With DFT (PBEsol), we obtain for Al3P2Sb (010) in Imm2 (12.1 Å film) a surface energy of 0.97 J/m2.